Computed values

(01-12) InF3 surface, top In atom (originally bonded to 6 F) carrying 3 HCOO (the surface has 3 F fewer), surface unit cell of 1.17 nm²
functional: r2SCAN+rVV10
remark: a state may be metastable
atomic charge of In from Bader analysis: 2.18 e
summed ligand Bader charge: -1.94 e
displacement of the In atom toward the vacuum: 0.09 Å
shortest In-surface bond distance, d_min: 2.06 Å
number of remaining In–surface bonds: 3

Hf-substituted anatase TiO2 (2 Hf on Ti sites per 8 formula units), single quasi-random structure, sp. gr. C2/m, a ≤ b (ideal anatase axes), single domain at 0 K, cell fixed at its stress-free shape and volume
functional: r2SCAN+rVV10 with PBEsol's Born charges and ε∞
remark: this method missed its lab check; functionals give different space groups
a-axis relative permittivity between −1 and +1 MV/cm: 81.2
electric-field-induced polarisation in the a direction at 1 MV/cm: 7.10 μC/cm2
stored energy density ∫E dP from 0 to 1 MV/cm along a: 3.33 J/cm³

amorphous Al2O3 with 7.2 OH per nm², tetrakis(dimethylamido)hafnium adsorbed on a full inhibitor layer of acetic acid (bound by AcOH + OH* → C2H3O2* + H2O; 5.4 per nm²), 1.11 nm² cell
functional: r2SCAN+rVV10
remark: not checked against measurements; one patch of a glass that a learned potential made; the reference layer relaxed to a lower form; the slab has a lower form
molecular adsorption energy (negative if bound): -1.01 eV

aluminum (110) surface, bare before adsorption, with 26.7 × 10¹⁴ F atoms/cm² adsorbed, reaction F(g) → F(surface), surface unit cell of 0.90 nm²
functional: RPBE//r2SCAN+rVV10
remark: r2SCAN+rVV10 missed its lab check; a rebuilt layer, which a real surface needn't reach
coverage-averaged reaction energy, 0 → this coverage: -5.29 eV

wurtzite GaN with 50% Gd on the cation sublattice, cell and ions relaxed to zero stress, single Ga24Gd24N48 SQS cell
functional: r2SCAN+rVV10
remark: not checked against measurements
piezoelectrically stiffened longitudinal sound velocity along the c axis: 5.30 km s⁻¹

amorphous SiO2 with 4.1 Si-CH3 groups/nm², surface Si atom (bonded to 4 O; 2.2 Å below the adsorbate-free surface's top heavy atom) beside reacted RuO4 (turned into CH3O4Ru (with CH3 from the slab, on Si)), θ = 0.69 nm⁻²
functional: r2SCAN ΔSCF on r2SCAN+rVV10 geometries
remark: its lab check passed, but had no case like this; one small patch, and a learned potential made the glass; other products may be lower
Si 2p3/2 XPS binding energy referred to the vacuum level of the surface before adsorption and calibrated to a single measured peak: 108.03 eV
Si 2p3/2 BE shift from the substrate signal: -0.06 eV
initial-state contribution to the Si 2p3/2 core-level shift relative to the substrate peak: -0.16 eV
final-state component of the Si 2p3/2 CLS (referenced to the substrate line): 0.10 eV

amorphous In-Ga oxide (In:Ga = 2:1), O atom (bonded to 3 In and 1 Ga; 2.99 Å from the defect) at an O vacancy (charge +2; the missing O was bonded to 2 In and 2 Ga; nearest metals Ga at 2.2 Å, In at 2.6 Å, In at 2.7 Å, Ga at 2.7 Å and Ga at 3.4 Å)
functional: LAK on r2SCAN geometries
remark: such values missed their lab check; a learned potential made the glass
¹⁷O quadrupolar coupling constant C_Q: 1.48 MHz

(2×1)-reconstructed germanium (100) surface with one chlorine atom bonded to each dimer atom, recoil ejection of Cl from the surface, outermost Cl atom with 1 Cl-Ge bond to the surface, 4.043 eV recoil along the outward surface normal, 1.28 nm² cell, 0 K, single trajectory
functional: r2SCAN molecular dynamics
height of the Cl atom above its initial position at 13.19 fs: 0.58 Å
height of the Cl atom above its initial position at 25.24 fs: 1.02 Å
height of the Cl atom above its initial position at 43.66 fs: 1.54 Å
height of the Cl atom above its initial position at 68.14 fs: 2.05 Å
height of the Cl atom above its initial position at 99.4 fs: 2.55 Å